First-principles data

Formula & Symmetry & System & Functional & ⁶⁹Ga quadrupole coupling constant [MHz] & Nuclear quadrupole coupling asymmetry η & Spin-up minus spin-down electron count in the atom's Voronoi cell [electrons] & PAW-sphere s spin population of the atom [electrons] & Spin-up minus spin-down p occupation in the atom's PAW sphere [electrons] & Nd↑ − Nd↓ in the atom's PAW sphere [electrons] \\
\hline
wurtzite GaN & P63mc & B on Ga's site next to interstitial N, charge +1, spin 1, about Cs symmetry, nucleus: Ga with 4 N at 1.90 to 1.96 Å, 2.74 Å from the atom with the most spin, mean of 2 alike & HSE06 & 44.4 & 0.15 & 0.032 & 0.006 & 0.024 & 0.012 \\